DFT results

Crystal & Space group & System & Functional & Remark & EA [eV] & experiment \\
\hline
ordered CdS0.5Se0.5 & R3m & (11-20) surface plane, 6.3 Å thick layer & PBEsol & - & 4.1 & - \\
AlAsGa2Sb2 & Imm2 & (100) surface plane, 8.6 Å thick layer & HSE06@PBE & - & 4.0 & - \\
S2Zr & Pca2_1 & (100) surface plane, 12.8 Å thick layer & r²SCAN+rVV10 & - & 3.0 & - \\
rhombohedral Bi2Te3 & R-3m & sheet, 2 layers & r²SCAN+D3(BJ) & - & 4.4 & Bi2Te3 (R-3m): electron affinity = 5.2 eV \\
LaTi2TaO8 & I-4m2 & (100) surface, 7.1 Å film & PW91 & - & 3.8 & - \\
ordered Sn0.5Ge0.5S0.5Se0.5 & - & two-dimensional crystal & PBE & doubtful & 3.4 & - \\
GeBi2Te4 & R3m & sheet, 1 layer & rev-vdW-DF2 & doubtful & 4.4 & - \\
O3TlV & Pbcm & (010) surface plane, 21.9 Å thick layer & PBE+U & - & 3.8 & - \\
zincblende Si0.5Ge0.5 & F-43m & (110) surface plane, H-passivated thin film, t = 9.8 Å & vdW-DF-cx & - & 3.4 & - \\
Se2Si & I-42d & (110) surface plane, 6.3 Å thick layer & WC & - & 4.2 & - \\
Sb2SnTe4 & R-3m & two-dimensional crystal, 2-layer slab & LAK & - & 4.1 & - \\
ordered AlP0.5As0.25Sb0.25 & R3m & (11-20) surface plane, 10.0 Å thick layer & HSEsol & - & 4.5 & - \\
ordered AlSe0.5S0.5 & - & neutral Se vacancy defect in a sheet, 36-site supercell & PBE+D3 & doubtful & 4.2 & - \\
In4GaP5 & Imm2 & (100) surface, 8.2 Å film & PBEsol+D3(BJ) & - & 4.0 & - \\
ordered GaTe0.5Se0.5 & P3m1 & two-dimensional crystal, 3-layer slab & r²SCAN+rVV10 & doubtful & 4.8 & - \\
GeO4Zr & I4_1/a & (001) surface plane, 5.3 Å thick layer & vdW-DF-cx & - & 3.6 & - \\
ordered Sn0.5Ge0.5Se & Pmc2_1 & two-dimensional crystal, 1-layer & LDA & doubtful & 4.0 & - \\
AsGeSe & - & neutral antisite Se on the Ge sublattice (site 1 of 2) in a sheet, 24-site supercell & PBEsol & doubtful & 4.3 & - \\
vacancy-ordered double perovskite Cl6Cs2Sn & - & (111) surface plane, 12.4 Å thick layer & PBE & - & 4.2 & - \\
BC2N & P222_1 & (110) surface plane, 5.1 Å thick layer & HSE06@PBE & - & 3.8 & - \\
GaVC2 & P63mc & (10-10) surface, 11.4 Å film & optB88-vdW & - & 3.9 & - \\
LuNiP & F-43m & (110) surface, 4.1 Å film & PBEsol & - & 3.2 & - \\
Se2Zr & - & two-dimensional crystal & PBE & - & 5.1 & - \\
GaS & R-3m & two-dimensional crystal, 3-layer slab & rev-vdW-DF2 & - & 4.2 & - \\
MgSiN2 & R3m & (11-20) surface, 9.3 Å film & HSE06@PBE & - & 2.8 & - \\
O4WZn & C2/c & two-dimensional crystal, 2-layer slab & LDA & - & 4.7 & - \\
GeS & - & sheet & HSE06@PBE & - & 3.1 & - \\
1T-HfSe2 & - & two-dimensional crystal, 4-layer slab & HSE06 & - & 4.9 & - \\
AlGaO3 & R3c & (11-20) surface plane, 4.9 Å thick layer & HSE06@PBE & - & 4.4 & - \\
InGaPAs & Cm & (010) surface, 8.3 Å film & HSE06@PBE & - & 3.7 & - \\
Ge2STe & Cm & (010) surface, 4.0 Å film & PBEsol & - & 4.0 & - \\
chalcopyrite-type GeP2Zn & - & (110) surface plane, 7.7 Å thick layer & LDA & - & 4.8 & GeP2Zn (I-42d): electron affinity = 3.5 eV \\